First-principles data

amorphous In-Zn-O with In:Zn = 5:1, O atom (bonded to 3 In and 1 Zn; 3.92 Å from the defect) at an O vacancy (charge +2; the missing O was bonded to 3 In; nearest metals In at 2.3 Å, In at 2.5 Å, In at 3.2 Å, In at 3.6 Å and In at 3.7 Å) | HSE06 on r2SCAN geometries (remark: such values missed their lab check; a learned potential made the glass; includes a lasting rearrangement of the glass) | ¹⁷O quadrupole coupling constant (C_Q): 3.17 MHz
amorphous Ga2O3, Ga atom (bonded to 4 O; 3.27 Å from the defect) at an O vacancy (charge +2; the missing O was bonded to 3 Ga; nearest metals Ga at 2.1 Å, Ga at 2.2 Å, Ga at 3.0 Å, Ga at 3.1 Å and Ga at 3.3 Å) | r²SCAN (remark: not checked against measurements; a learned potential made the glass; without the cell's charged background, about 0.2 eV higher per unit of positive charge; with the core hole its sign may differ) | Ga 1s binding energy shift without final-state effects, relative to the Ga average in the defect-free film: 0.46 eV | initial-state Ga 1s core-level shift (CLS) from the same atom's binding energy in the pristine structure: 0.17 eV
amorphous Ga-Zn-O with Ga:Zn = 1:1, Ga atom (bonded to 4 O; 2.71 Å from the defect) at interstitial H (charge +1; as a hydroxyl; nearest metals Ga at 2.4 Å, Zn at 2.4 Å, Ga at 2.7 Å, Ga at 2.7 Å and Zn at 2.9 Å) | LAK on r2SCAN geometries (remark: such values missed their lab check; a learned potential made the glass; includes a lasting rearrangement of the glass) | C_Q (e²qQ/h) of ⁷¹Ga: 13.5 MHz
amorphous InGaZnO4 with 6.9 OH per nm², band of the antisymmetric C-H stretch of CH3 bonded to N (the higher in wavenumber of 2 such; 2 modes per cell) at the reacting site before the step O-H* + O-SiMe2(NMe2)* → (O)2SiMe2* + HNMe2 (earlier: SiMe2(NMe2)2 binds at O-H and loses NMe2 as HNMe2), 1.2 nm² cell | rev-vdW-DF2 (remark: not checked against measurements; one small patch, and a learned potential made the glass) | IIR per cell (E ⊥ surface): 2.1 km/mol
reaction Mo(N(CH₃)₂)3(NH₃)* = Mo(N(CH₃)₂)3(NH₂)* + H* on the β-Mo₂N(001) surface terminated by Mo/N | harmonic transition-state theory on r2SCAN+rVV10//rev-vdW-DF2 (remark: the same calculation in rev-vdW-DF2 missed its lab check on barriers; may include the slab's own magnetism; the barrier may be too low, as DFT didn't follow the whole path) | log10(k1/s⁻¹), forward step, T = 200 °C: 4.2 | log10(k1/s⁻¹), forward step, T = 300 °C: 5.6 | log10(k1/s⁻¹), forward step, T = 400 °C: 6.5 | log10 of the reverse rate constant in s⁻¹ at 300 °C, per site at unit coverages: -3.5
NbF₅ adsorbed on the CH₃-precovered Si-terminated NbSi₂(10-12) surface (6.5 CH₃/nm²), supercell area of 1.53 nm² | optB88-vdW//rev-vdW-DF2 (remark: the same calculation in rev-vdW-DF2 missed its lab check on clean surfaces; the surface itself rearranges; an adsorbed state may be short-lived; a ligand has nearly left the adsorbed molecule; may include a further rebuilding of the surface; it binds differently on the clean surface) | change in adsorbate binding energy from the clean surface (positive = weakened, negative = strengthened): 0.17 eV
Br₂-induced oxidation in water of the Al–Sb linkage in an AlCl₂(H₂O)–SbH₂ cluster representing AlSb, microsolvated by 3 additional waters, 1 mol/L etchant, concerted oxidation | PBE0-D3(BJ)/SMD//B3LYP-D4 (remark: this method missed its lab check; includes the metal's uptake of water; the metal may hold too few waters) | ΔG of the reactant complex vs. separated reactants (25 °C): -10.1 kJ mol⁻¹ | ΔGPC relative to isolated reactants (T = 25 °C): -330.2 kJ mol⁻¹
amorphous Ga-Zn-O with Ga:Zn = 1:5, Zn atom (bonded to 4 O; 3.06 Å from the defect) at interstitial H (charge +1; as a hydroxyl; nearest metals Zn at 2.4 Å, Zn at 2.6 Å, Zn at 3.1 Å, Ga at 3.1 Å and Zn at 3.1 Å) | HSE06 on r2SCAN geometries (remark: such values missed their lab check; a learned potential made the glass) | C_Q(⁶⁷Zn): 16.0 MHz
Ru substituting for Al at the Σ3 (111)[1-10] symmetric tilt grain boundary in CsCl-type NiAl, 1.76 solute atoms per nm² | PBEsol + Landauer transport (remark: the same calculation in r2SCAN missed its lab check on pure metals' clean boundaries; may not be converged) | change in specific resistance relative to the clean grain boundary: 0.32 fΩ m² | resistance–area product (RA): 0.999 fΩ m² | R̄: 52.0 % | specific Landauer conductance (per unit area): 0.5202 ×10¹⁵ S/m²
Si₂₈B₆P₄O₇₅ model of BPSG with three B and two P for every 14 Si, reaction P-O + HBr → P-Br + H-O of one molecule with one P-O bond, one representative bond, r = 1.56 Å, attacked atom P (neighbors O ×4), leaving atom O (neighbors P ×1, Si ×1, bond angle 143°) | PBE0-D3(BJ) on r2SCAN+rVV10 geometries (remark: the same calculation in r2SCAN+rVV10 missed its lab check on reaction energies; the glass is a bond-switching model; other bonds change too; includes a lasting rearrangement of the glass) | energy of reaction from the separated gas molecule and glass, negative when energetically favored: 1.09 eV
short-circuited bottom SrRuO₃(001) (SrO-terminated) / tetragonal P4mm PbTiO₃(001) / top SrMoO₃(001) (SrO-terminated) capacitor, 17 cation planes thick, ending in TiO2, cubic perovskite SrRuO3 and cubic perovskite SrMoO3 strained to fit the film, abrupt single-domain model, polarized away from the top interface, at the interface that the polarization points away from | r2SCAN+rVV10 (remark: not checked against measurements) | areal density of Ti(film)–O(electrode) contacts: 6.6 per nm² | minimum Ti(film)–O(electrode) interatomic distance d_min: 2.28 Å | average Ti–O contact length (Ti in the film, O in the electrode): 2.28 Å | areal density of O(film)–Sr(electrode) contacts: 26.6 per nm² | minimum O(film)–Sr(electrode) interatomic distance d_min: 2.54 Å | average O–Sr contact length (O in the film, Sr in the electrode): 2.54 Å
chd adsorbed on Mo(110) precovered with 8.0 Cl per nm², 1.12 nm² cell, chd: 1,3-cyclohexadiene | rev-vdW-DF2 (remark: this method missed its lab check on clean surfaces) | ΔE_ads (negative for stable adsorption): -0.39 eV
Ge diffusion along the Σ11 [1-10] symmetric tilt boundary with a (113) boundary plane in fcc Ir | RPBE (remark: the same calculation in r2SCAN missed its lab check) | migration energy of the substitutional germanium–iridium vacancy complex along [1-10]: 1.46 eV | migration energy of the substitutional germanium–iridium vacancy complex along [33-2]: 2.24 eV
amorphous SiO₂ with 4.1 × 10¹⁴ F atoms/cm², etch step (*O)SiF3 + FNO(g) → *ONO + SiF4(g) (FNO breaking the last Si-O back bond; once the site has reacted with 2 HF), Si site, reactant r(Si-F) = 1.56, 1.57, 1.57 Å and r(Si-O) = 1.60 Å, rupture of the 1.60 Å bond, A_cell = 1.45 nm² | HSE06-D3(BJ)//r2SCAN+rVV10 with a CCSD(T) cluster correction (remark: r2SCAN+rVV10 missed its lab check on barriers; a lower path may exist; one patch of a glass that a learned potential made; one site of one small amorphous model; the surface is metastable, as it has a lower form) | E(TS) − E(adsorbed reactants): 0.62 eV | barrier height relative to the separated reactants: 0.26 eV | reverse barrier from the adsorbed products: 0.16 eV
the gas-phase ion-pair formation e⁻ + SnCl2(PMe3) → SnCl2⁻ + PMe3⁺ + e⁻ | CCSD(T)//ωB97X-D3(BJ) (remark: not checked against measurements) | 0 K thermochemical limit for the reaction: 7.34 eV
reaction Al(acac)I* → Al(acac)* + I* on Al-terminated Ni2Al3(10-11), acac: acetylacetonate | optB88-vdW//rev-vdW-DF2 (remark: this method puts whole depositions too far uphill) | reaction energy relative to isolated adsorbed species, without coadsorbate interactions: 0.10 eV
wurtzite ZnO [P6₃mc], Na_{Zn}–V_{O}, overall spin moment 0 μB when the defect charge is +1, 1 μB when it is 0 | r²SCAN (remark: one charge is never the lowest (negative U); one charge would lose its carrier to a band) | offset ΔQ of the potential energy curve minima for charge states +1 and 0: 6.70 amu^½ Å | max. atomic displacement, +1/0: 0.46 Å
monoclinic ZrO₂ [P2₁/c], point defect Au_{Zr}, charge +2, spin 1/2, about C1 symmetry, nucleus: Zr with 7 O at 2.03 to 2.28 Å, 2.17 Å from the atom with the most spin | DD-PBE0 on HSE06 geometries | ⁹¹Zr quadrupole coupling constant CQ: -22.2 MHz | ∫(ρ↑ − ρ↓) dV over the atom's Voronoi cell: -0.013 electrons
aqueous [Fe(C4H4O6)(OH)(H2O)3]⁻, distorted trigonal bipyramidal, quintet, ligand bound by 1 carboxyl O, protonated at alcohol O ×2; ligand, in any protonation state: L-tartrate | B3LYP-D4/C-PCM with no outer waters | Fe–O(carboxyl) distance: 2.055 Å | Fe–O distance to the hydroxido ligand: 1.914 Å | minimum Fe–O(H2O) bond distance: 2.143 Å | longest Fe–OH2 bond length: 2.261 Å
otherwise clean Ge(111)-2×2 with adatoms, reaction Cl* + H* → HCl(g) (recombinative desorption) at an adatom and the nearest rest atom (Ge-Cl and Sn-H), 1.66 nm² cell | HSE06-D3(BJ)//r2SCAN+rVV10 (remark: not checked against measurements) | net reaction energy to the desorbed, separated products: 1.09 eV | reaction energy to the adsorbed products, before desorption: 0.81 eV | E_des (product): 0.28 eV
amorphous Ga-Zn-O with Ga:Zn = 1:2, Ga atom (bonded to 4 O; 3.62 Å from the defect) at an O vacancy holding two H (charge 0; as two H on metals; the missing O was bonded to 1 Ga and 3 Zn; nearest metals Ga at 1.8 Å, Zn at 2.1 Å, Zn at 2.2 Å, Zn at 3.1 Å and Zn at 3.2 Å) | LAK on r2SCAN geometries (remark: such values missed their lab check; a learned potential made the glass; includes a lasting rearrangement of the glass) | C_Q (e²qQ/h) of ⁷¹Ga: 11.2 MHz
amorphous oxide with a metal composition of In:Ga:Zn = 1:2:1, O atom (neighbours Zn at 1.92 Å (which has 3 O), Ga at 2.00 Å (4 O), Zn at 2.10 Å (5 O), In at 2.11 Å (4 O); 2.46 Å from the defect) at an O vacancy holding one H (charge +1; as H on metal; the missing O was bonded to 1 In, 1 Ga and 1 Zn; nearest metals Ga at 1.8 Å, Zn at 2.3 Å, In at 2.6 Å, Ga at 3.2 Å and Zn at 3.3 Å) | r2SCAN ΔSCF (remark: not checked against measurements; a learned potential made the glass; without the cell's charged background, about 0.2 eV higher per unit of positive charge) | O 1s core-level binding energy shift relative to the O average in the defect-free film: 0.62 eV
regular near-interface Si-Si bond in SiO₂/Si(001) after N addition (model 2), z = 1.9 Å into Si, with z = 0 at interface 1 | HSE (remark: one site in one model; the defect moves or rebonds away from this site; this method missed its lab check) | thermodynamic charge-state transition energy (+1/0) from the top of the silicon valence band: 0.88 eV
RhAl [Pm-3m], Au migration by the vacancy mechanism, on Rh's site, paired with a vacancy of Rh, rich limits set by the pure elements or spontaneous vacancies, ignoring other compounds | RPBE on r2SCAN geometries (remark: the same calculation in r2SCAN missed its lab check; an upper bound; diffusion in real samples may be far faster) | Ea for diffusion, equilibrium cv, Rh-rich: 4.45 eV | Ea for diffusion, equilibrium cv, Al-rich: 2.86 eV